Simulation summary

Within r²SCAN+rVV10, polar orthorhombic (Pca21) HfO2 with Lu on 6.25% of the cation sites and compensating vacancies on 1.56% of the O sites ((111) film at +2% biaxial strain, one quasi-random Hf30Lu2O63 cell, lowest unconstrained path found for polarization reversal in 32 formula units) is found to have a transition-state volume per cation of 33.98 Å^3 and a calculated Eg (at the transition state) of 4.3 eV. Within HSE06 ΔSCF on r²SCAN+rVV10 geometries, an O atom (in C5HCuF6O2; bonded to C and Cu; one of 2 alike) of the adsorbed product of the step O-H* + Cu(hfac)2 → O-Cu(hfac)* + Hhfac on silanol-terminated SiO2 (α-cristobalite, (101) face) with 4.9 single ≡Si–OH sites per nm² (θ = 0.61 nm⁻²) (remark: not checked against measurements; the product may have lower forms) is found to have an O 1s binding energy shift relative to O bonded to 2 H in gas-phase H2O of -1.08 eV. Within binary-encounter-Bethe (BEB) theory on G0W0 levels//ωB97X-D3(BJ), gaseous [GaH3]2 (name: gallium trihydride dimer) (remark: not checked against measurements) is found to have a Maxwellian EII rate coefficient at kT_e = 2 eV of 1.8e-16 m³/s, a Maxwellian EII rate coefficient at kT_e = 3 eV of 1.7e-15 m³/s, a Maxwellian EII rate coefficient at kT_e = 5 eV of 1.2e-14 m³/s and a Maxwellian EII rate coefficient at kT_e = 10 eV of 6.2e-14 m³/s. vtms adsorbed on Al/Cu-terminated η2-CuAl(001) (axes b < c < a) (vtms: vinyltrimethylsilane, SiC5H12) was studied in detailed balance with unit sticking on optB88-vdW//rev-vdW-DF2 (remark: the same calculation in rev-vdW-DF2 missed its lab check on binding energies), where its base-10 logarithm of the desorption rate constant in s⁻¹ at 200 °C equals -0.9, its base-10 logarithm of the desorption rate constant in s⁻¹ at 300 °C equals 2.4 and its base-10 logarithm of the desorption rate constant in s⁻¹ at 400 °C equals 4.7. Within rev-vdW-DF2, the band of the antisymmetric deformation of CH3 bonded to two Mo and Pt (the lower in wavenumber of 2 such; one mode per cell) at the reacting site after the step Pt(MeCp)Me3 → Pt(MeCp)Me2* + Me* on bare Mo(110) (1.1 nm² cell) (remark: such values missed their lab check in r2SCAN+rVV10; other bonds also changed, which the equation doesn't show; the product may have lower forms) is found to have a harm. freq. of 1317 cm⁻¹. Within DFT-r2SCAN, interstitial Ta in monoclinic HfO2 [P21/c] (in its lowest form at each charge) (remark: not checked against measurements) is found to have a minimum eigenvalue of the elastic dipole tensor P(q = -1), electron chemical potential at the VBM (positive for a defect that expands the host) of 6.0 eV, an intermediate principal double-force moment of the defect (elastic dipole, positive = expansive), charge -1, Fermi level at the top of the valence band of 16.5 eV and a largest eigenvalue of the defect force-dipole tensor at charge -1, with the Fermi level at the valence band edge (positive when the defect expands the lattice) of 31.6 eV. cleavage of Si(SiH3)2(OH)-H at the Si-H bond by HF in the presence of H3O⁺ in aqueous solution, as a model of silicon (associative alternative to the most favorable pathway found, 1 M etchant as a preformed complex, 3 added explicit waters) was studied in ωB97M-V/SMD//B3LYP-D4 (remark: this method missed its lab check), where its Gibbs free energy barrier at 25 °C (largest rise from the reactants or any preceding minimum) equals 72.6 kJ mol⁻¹. gaseous SeCl(OSiMe3) (name: chloro(trimethylsiloxo)selenium) was studied in binary-encounter-Bethe (BEB) theory on G0W0 levels//ωB97X-D3(BJ) (remark: not checked against measurements), where its electron-impact total ionization cross section (TICS) at 10 eV equals 0.259 Å², its electron-impact total ionization cross section (TICS) at 12 eV equals 0.898 Å², its electron-impact total ionization cross section (TICS) at 15 eV equals 3.18 Å², its electron-impact total ionization cross section (TICS) at 20 eV equals 8.41 Å², its electron-impact total ionization cross section (TICS) at 30 eV equals 15.5 Å² and its electron-impact total ionization cross section (TICS) at 50 eV equals 21.0 Å². the reaction WCl5(g) + 5/2 SiH4(g) → W(s) + 5/2 SiCl2(g) + 5 H2(g) was studied in r²SCAN+rVV10//rev-vdW-DF2 (remark: this method missed its lab check, putting depositions too far uphill), where its ZPE-uncorrected reaction energy (electronic energies only) equals 0.97 eV, its reaction free energy at 200 °C with each gas at 1 bar equals -1.73 eV, its reaction free energy at 300 °C with each gas at 1 bar equals -2.23 eV and its reaction free energy at 400 °C with each gas at 1 bar equals -2.74 eV. Vacancy-assisted Sn migration in NbC [Fm-3m] (C-site substitutional–vacancy pair, vacancy also on the C site) was studied in optB86b-vdW on r²SCAN geometries (remark: not checked against measurements), where its binding energy of the solute–vacancy pair (positive values mean binding) equals -0.03 eV. Within DFT-HSE06, the Li-Ca pair (LiGa–CaGa) in monoclinic Ga2O3 (charge 0, spin 1/2, on the Ga site with 4 O at a mean 1.84 Å and the Ga site with 6 O at a mean 2.00 Å, about C1 symmetry, nucleus: Ga with 4 O at 1.79 to 2.00 Å, 2.77 Å from the atom with the most spin) (remark: the isotropic part lacks core polarization) is found to have a smallest-magnitude principal value of the ⁶⁹Ga hyperfine tensor of -24.4 MHz, a ⁶⁹Ga A-tensor eigenvalue of intermediate magnitude of -27.4 MHz and a ⁶⁹Ga A-tensor eigenvalue of largest magnitude of -30.1 MHz. Within r²SCAN-D4//ωB97X-D3(BJ), the reactant complex of the gas-phase abstraction Ir(acac)(cod) + CH3 → Ir(cyclo[CH2CH2CHCHCH2CHCHCH])(acac) + CH4 (doublet; acac: acetylacetonate, cod: 1,5-cyclooctadiene) (remark: not checked against measurements) is found to have a ΔH_298 with respect to the isolated reactants of -70.8 kJ mol⁻¹. Within LAK on r²SCAN geometries, an O atom (bonded to 2 In and 1 Ga; 3.11 Å from the defect) at an O vacancy holding one H (charge -1; as H on metal; the missing O was bonded to 1 In and 2 Ga; nearest metals Ga at 1.7 Å, Ga at 1.9 Å, In at 1.9 Å, In at 3.2 Å and In at 3.3 Å) in indium gallium oxide (amorphous, 2 In per 1 Ga) (remark: such values missed their lab check; a learned potential made the glass; it may ionize in a larger cell; metals trap two of the electrons, and in HSE06 such forms are almost never as stable as charge +1) is found to have a ¹⁷O quadrupole coupling C_Q (eQV_zz/h) of 4.30 MHz. An ordered monolayer of the silanetriol C6H3F5O3Si (O-H* + R-Si(OH)3 → O-Si(OH)2R* + H2O, R = pentafluorophenyl) on β-Si3N4(0001) with 6.0 OH and 6.0 NH per nm² (2 molecules per nm², 1 per cell) was studied in rev-vdW-DF2 (remark: this kind of calculation missed its lab check; such changes were mostly too negative; the silanes aren't cross-linked), where its work function change upon coating (vacuum level shift, no band bending) equals -1.22 eV. an excess Pd atom in non-crystalline W64B20N16 (relaxed from the largest voids, site-averaged) was studied in RPBE on r²SCAN geometries (remark: not checked against measurements; a learned potential made the glass), where its solution energy with respect to elemental bulk Pd equals 0.76 eV. Within r²SCAN+rVV10, the reaction Si-O + HCl → Si-Cl + H-O of one molecule with one Si-O bond in La2Si2O7 glass (reaction at Si in 4-fold O coordination, cleaving a representative 1.69 Å bond to O that is linked to 2 Si and 1 La at 90° and 135° to the cleaved bond) (remark: this method missed its lab check on reaction energies; a learned potential made the glass; other bonds change too; the search is unsure in glasses with a metal; includes a lasting rearrangement of the glass) is found to have a Gibbs free energy of reaction at 25 °C with each gas at 1 bar of 3.23 eV, a Gibbs free energy of reaction at 400 °C with each gas at 1 bar of 3.82 eV and a Gibbs free energy of reaction at 900 °C with each gas at 1 bar of 4.59 eV.